Relaxed structures from a DFT study of interstitial H near the interface of pseudomorphic In0.5Ga0.5P on GaAs(001)

They can include metastable forms and reference structures, such as a clean host or a free molecule. Learned potentials proposed many of the starting structures, and made any amorphous part.

A periodic cell (As96Ga152HIn40P96, charge -1), relaxed in HSE06:
385
Lattice="11.3359 11.3359 0 -11.3359 11.3359 0 0 0 33.8213" pbc="T T T"
Ga 0 0.001 0.645
Ga -2.834 2.834 0.613
Ga 2.834 2.835 0.614
Ga -5.667 5.668 0.643
Ga 0 5.668 0.646
Ga 5.667 5.668 0.646
Ga -8.502 8.503 0.612
Ga -2.834 8.502 0.612
Ga 2.834 8.501 0.614
Ga 8.501 8.502 0.613
Ga -5.668 11.337 0.645
Ga 0 11.336 0.644
Ga 5.668 11.336 0.645
Ga -2.835 14.17 0.613
Ga 2.833 14.169 0.611
Ga -0.001 17.004 0.644
As 1.405 1.438 2.048
As -1.406 4.229 2.047
As -4.262 7.106 2.046
As 1.407 7.106 2.048
As 7.074 7.106 2.048
As -7.075 9.898 2.046
As -1.406 9.897 2.046
As 4.262 9.897 2.048
As -4.262 12.774 2.047
As 1.406 12.774 2.046
As 7.074 12.774 2.047
As -7.074 15.566 2.048
As -1.406 15.566 2.046
As 4.263 15.565 2.043
As 1.406 18.442 2.046
As -1.406 21.234 2.046
Ga -2.833 5.668 3.445
Ga 2.834 5.668 3.447
Ga -8.502 11.336 3.445
Ga -2.834 11.335 3.444
Ga 2.834 11.335 3.445
Ga 8.502 11.336 3.445
Ga -2.834 17.004 3.445
Ga 2.835 17.002 3.441
Ga 0 2.834 3.488
Ga -5.668 8.502 3.484
Ga 0 8.502 3.487
Ga 5.667 8.501 3.488
Ga -5.668 14.17 3.487
Ga 0 14.169 3.484
Ga 5.667 14.17 3.484
Ga 0 19.838 3.486
As -4.247 4.258 4.881
As 1.422 4.258 4.885
As -1.421 7.076 4.883
As 4.246 7.077 4.885
As -9.915 9.927 4.883
As -4.245 9.925 4.881
As 1.423 9.926 4.883
As 7.09 9.927 4.883
As -7.09 12.744 4.883
As -1.42 12.744 4.881
As 4.247 12.745 4.881
As 9.914 12.744 4.883
As -4.246 15.595 4.883
As 1.425 15.593 4.879
As -1.422 18.414 4.883
As 4.247 18.41 4.879
Ga 0.001 0.001 6.308
Ga -2.835 2.834 6.302
Ga 2.834 2.833 6.305
Ga -5.666 5.668 6.305
Ga 0.002 5.67 6.309
Ga 5.669 5.667 6.309
Ga -2.833 8.502 6.302
Ga 2.832 8.5 6.306
Ga 8.501 8.501 6.304
Ga -5.666 11.335 6.303
Ga 0 11.335 6.306
Ga 5.668 11.337 6.305
Ga -2.833 14.168 6.3
Ga 2.833 14.167 6.302
Ga 0.004 17.003 6.301
Ga 2.834 19.834 6.297
As 1.415 1.419 7.723
As -1.419 4.249 7.718
As -4.247 7.083 7.722
As 1.417 7.086 7.725
As 7.084 7.087 7.723
As -7.082 9.91 7.713
As -1.414 9.915 7.72
As 4.252 9.92 7.718
As 9.919 9.918 7.722
As 1.419 12.75 7.722
As -4.25 12.752 7.718
As 7.084 12.754 7.721
As -7.084 15.585 7.721
As -1.409 15.583 7.713
As 4.251 15.586 7.717
As 1.416 18.422 7.72
Ga -0.001 2.842 9.145
Ga -2.825 5.67 9.15
Ga -5.664 8.5 9.14
Ga 5.66 8.503 9.145
Ga -8.498 11.327 9.133
Ga -2.832 11.334 9.141
Ga 2.832 11.327 9.15
Ga 8.502 11.336 9.146
Ga -5.667 14.168 9.14
Ga 0.001 14.166 9.14
Ga 5.666 14.171 9.14
Ga -2.826 17 9.133
Ga 2.835 17.003 9.141
Ga 0 19.838 9.143
Ga 2.837 5.665 9.151
Ga -0.001 8.502 9.15
As -7.082 12.74 10.546
As -4.237 15.583 10.546
As -1.417 1.421 10.56
As 1.397 4.263 10.559
As -7.083 7.086 10.557
As -1.403 7.078 10.568
As 4.237 7.105 10.56
As -9.92 9.918 10.558
As -4.249 9.914 10.557
As 1.424 9.904 10.568
As 7.082 9.918 10.56
As -1.413 12.752 10.556
As 4.251 12.756 10.556
As 1.417 15.584 10.557
As 7.083 15.586 10.556
As -1.418 18.423 10.558
Ga 2.821 2.826 11.942
Ga 5.675 5.681 11.939
Ga 0.002 0.005 11.982
Ga -2.832 2.842 11.983
Ga -5.665 5.67 11.979
Ga 0.059 5.734 12.034
Ga 2.768 8.443 12.037
Ga -8.501 8.503 11.979
Ga -2.821 8.502 11.977
Ga 8.496 8.499 11.985
Ga -5.657 11.338 11.978
Ga 0 11.324 11.973
Ga 5.66 11.334 11.98
Ga -2.836 14.159 11.981
Ga 2.832 14.167 11.983
Ga -0.001 17.003 11.975
As -7.053 15.556 13.296
As -1.418 4.275 13.379
As -4.24 7.077 13.396
As -7.089 9.927 13.392
As -1.4 9.905 13.401
As 4.23 9.923 13.378
As 9.912 9.928 13.396
As -4.232 12.731 13.403
As 1.422 12.739 13.396
As 7.09 12.744 13.396
As -9.912 12.75 13.397
As -1.422 15.594 13.392
As 4.246 15.594 13.396
As -4.252 18.411 13.397
As 1.421 18.414 13.395
As 1.557 6.942 13.525
Ga 0.064 8.438 14.729
Ga -0.03 2.83 14.782
Ga -2.823 5.667 14.839
Ga -5.664 8.504 14.791
Ga 5.67 8.532 14.783
Ga -8.498 11.335 14.838
Ga -2.817 11.319 14.823
Ga 2.835 11.326 14.839
Ga 8.501 11.336 14.843
Ga -5.681 14.183 14.781
Ga -0.002 14.166 14.791
Ga 5.67 14.168 14.796
Ga -2.833 17 14.838
Ga 2.834 17.004 14.836
Ga -0.002 19.84 14.796
Ga 3.245 5.258 15.247
As -1.412 1.432 16.236
H 4.215 4.296 16.183
As -7.074 7.108 16.23
As -1.402 7.125 16.218
As -4.261 9.901 16.23
As 1.387 9.894 16.218
As 7.08 9.903 16.236
As -7.081 12.773 16.227
As -1.409 12.773 16.229
As 4.261 12.774 16.232
As -4.26 15.573 16.228
As 1.404 15.566 16.23
As 7.074 15.568 16.232
As -1.408 18.446 16.232
As 1.402 21.235 16.232
As 1.31 4.194 16.277
As 4.296 7.203 16.277
Ga 0.001 0.002 17.645
Ga -5.668 5.669 17.634
Ga -0.034 5.685 17.644
Ga 5.653 5.681 17.625
Ga -5.677 11.339 17.624
Ga -0.002 11.335 17.624
Ga 5.667 11.338 17.637
Ga -0.003 17.005 17.634
Ga -2.835 2.836 17.669
Ga 2.82 2.848 17.659
Ga -8.503 8.505 17.666
Ga -2.833 8.504 17.656
Ga 2.819 8.537 17.677
Ga 8.499 8.499 17.677
Ga -2.837 14.18 17.655
Ga 2.833 14.17 17.666
P -1.487 4.337 18.979
P 4.186 4.345 18.972
P -4.194 7.003 18.963
P 1.471 7.005 18.962
P -7.143 10.003 18.965
P -1.477 10.007 18.96
P 4.194 10.018 18.98
P 9.861 10.003 18.968
P -9.861 12.654 18.977
P -4.201 12.676 18.956
P 1.472 12.669 18.962
P 7.14 12.671 18.968
P -1.473 15.673 18.966
P 4.192 15.673 18.964
P -4.18 18.334 18.977
P 1.473 18.338 18.963
In 0.001 2.829 20.363
Ga -2.844 5.668 20.409
Ga 2.834 5.669 20.404
In -5.669 8.503 20.365
In -0.002 8.504 20.362
In 5.674 8.5 20.363
Ga -8.509 11.328 20.408
Ga -2.84 11.343 20.391
Ga 2.834 11.346 20.409
Ga 8.501 11.337 20.405
In -5.677 14.18 20.362
In 0 14.171 20.365
In 5.666 14.172 20.369
Ga -2.826 17.011 20.408
Ga 2.833 17.006 20.401
In -0.001 19.839 20.37
P -4.134 4.233 21.81
P 1.536 4.233 21.802
P -1.546 7.109 21.801
P 4.124 7.112 21.802
P -9.795 9.892 21.811
P -4.127 9.903 21.798
P 1.539 9.904 21.801
P 7.209 9.901 21.805
P -7.212 12.771 21.8
P -1.546 12.775 21.798
P 4.125 12.78 21.81
P 9.791 12.775 21.805
P -4.124 15.569 21.8
P 1.541 15.568 21.803
P -1.535 18.442 21.812
P 4.125 18.441 21.803
In -0.002 0.001 23.197
Ga 2.832 2.835 23.227
In -0.004 5.669 23.194
In 5.667 5.67 23.19
Ga -2.837 8.506 23.23
Ga 2.833 8.506 23.23
Ga 8.502 8.504 23.235
In -5.67 11.338 23.194
In -0.004 11.339 23.194
In 5.667 11.338 23.198
Ga -2.836 14.172 23.23
Ga 2.832 14.175 23.238
Ga 8.499 14.17 23.235
In 0.004 17.004 23.203
In 5.662 17.006 23.203
Ga 2.834 19.835 23.239
P -1.532 4.259 24.636
P 4.137 4.259 24.631
P -4.14 7.082 24.636
P 1.527 7.081 24.632
P -7.197 9.926 24.636
P -1.532 9.928 24.634
P 4.136 9.928 24.636
P 9.806 9.927 24.638
P -9.807 12.748 24.634
P -4.139 12.748 24.634
P 1.526 12.749 24.636
P 7.195 12.748 24.639
P -1.53 15.593 24.636
P 4.136 15.596 24.643
P -4.14 18.416 24.634
P 1.531 18.413 24.643
In -0.001 2.835 26.047
Ga 2.833 5.669 26.046
In -0.001 8.503 26.047
In 5.667 8.503 26.048
Ga -8.503 11.337 26.049
Ga -2.836 11.338 26.05
In -5.67 14.172 26.046
Ga -2.836 17.005 26.049
Ga -2.836 5.67 26.05
In -5.669 8.504 26.051
Ga 2.832 11.338 26.05
Ga 8.501 11.337 26.052
In -0.002 14.171 26.051
In 5.667 14.171 26.053
Ga 2.833 17.005 26.059
In -0.001 19.839 26.051
P -4.139 4.258 27.47
P 1.529 4.258 27.466
P -1.53 7.082 27.468
P 4.137 7.08 27.466
P -9.807 9.926 27.47
P -4.139 9.926 27.47
P 1.527 9.925 27.468
P 7.196 9.925 27.469
P -7.198 12.75 27.467
P -1.531 12.748 27.47
P 4.136 12.748 27.471
P 9.806 12.75 27.469
P -4.14 15.593 27.467
P 1.527 15.592 27.473
P -1.531 18.416 27.469
P 4.139 18.418 27.473
In -0.001 0.002 28.902
Ga -2.834 2.835 28.868
Ga 2.833 2.836 28.866
In -5.668 5.669 28.905
In 0 5.669 28.9
In 5.666 5.669 28.9
Ga -8.503 8.504 28.869
Ga -2.834 8.503 28.868
Ga 2.833 8.502 28.866
Ga 8.5 8.503 28.868
In -5.669 11.338 28.901
In -0.001 11.336 28.902
In 5.667 11.336 28.903
Ga -2.836 14.171 28.867
Ga 2.833 14.17 28.87
In -0.002 17.005 28.904
P -1.542 4.233 30.301
P 4.125 4.233 30.3
P -4.125 7.105 30.303
P 1.542 7.104 30.301
P -7.211 9.902 30.302
P -1.543 9.9 30.302
P 4.125 9.899 30.301
P 9.793 9.901 30.301
P -9.794 12.774 30.301
P -4.127 12.773 30.302
P 1.541 12.771 30.303
P 7.21 12.773 30.301
P -1.544 15.568 30.302
P 4.125 15.568 30.303
P -4.127 18.44 30.301
P 1.541 18.441 30.302
In 0 2.835 31.732
Ga -2.833 5.669 31.7
Ga 2.833 5.668 31.699
In -5.668 8.503 31.732
In 0 8.502 31.732
In 5.667 8.502 31.732
Ga -8.503 11.338 31.7
Ga -2.835 11.337 31.699
Ga 2.833 11.335 31.7
Ga 8.501 11.336 31.699
In -5.669 14.171 31.732
In -0.002 14.17 31.732
In 5.668 14.17 31.732
Ga -2.836 17.004 31.7
Ga 2.833 17.005 31.7
In -0.001 19.839 31.732
P -4.194 4.335 33.137
P 1.474 4.335 33.138
P -1.473 7.001 33.138
P 4.194 7.001 33.138
P -9.863 10.004 33.137
P -4.195 10.003 33.138
P 1.473 10.002 33.138
P 7.141 10.003 33.137
P -7.142 12.67 33.138
P -1.474 12.669 33.138
P 4.194 12.668 33.137
P 9.862 12.67 33.137
P -4.196 15.671 33.138
P 1.473 15.671 33.137
P -1.475 18.338 33.137
P 4.194 18.338 33.137
